hcp Al (P63/mmc), biaxial ε_∥ = -1%, (0001) plane; DFT-PBE (remark: doubtful); strain energy: 0.804 meV/atom
tetragonal TiZrHf2O8 (I-42m), uniaxially strained by -1% along [110]; PET-OMAD-S (machine-learned potential); strain energy: -0.083 meV/atom; longitudinal stress in uniaxial tension (+) or compression (−): 0.234 GPa
Ge3Si5 (Cm), -1.5% biaxial strain in the (100) plane; PET-OMat-S (machine-learned potential); strain energy: 5.306 meV/atom; half-trace of the in-plane stress tensor (compression negative): -2.538 GPa
BaMnO3 (P63cm), +0.5% uniaxial strain along [0001]; MACE-MPA-0 (machine-learned potential); strain energy: 0.241 meV/atom; longitudinal stress in uniaxial tension (+) or compression (−): 1.056 GPa
orthorhombic MoW (Cmme), biaxial ε_∥ = -1.5%, (001) plane; EAM (force field); strain energy: 11.86 meV/atom; half-trace of the in-plane stress tensor (compression negative): -8.249 GPa
hexagonal GaPtMn (P63/mmc), uniaxially strained by +1% along [1-100]; PET-OMat-S (machine-learned potential); strain energy: 0.540 meV/atom; longitudinal stress in uniaxial tension (+) or compression (−): 1.165 GPa
hexagonal Cu4Zr3Ge2 (P-62m), uniaxially strained by -1% along [1-100]; PET-MAD-S 1.6 (machine-learned potential); strain energy: 0.755 meV/atom; longitudinal stress in uniaxial tension (+) or compression (−): -1.504 GPa
rock-salt CaSe (Fm-3m), strained +3.38% in shear between [001] and [110]; DFT-PBEsol; strain energy: 2.445 meV/atom; τ_shear: 0.916 GPa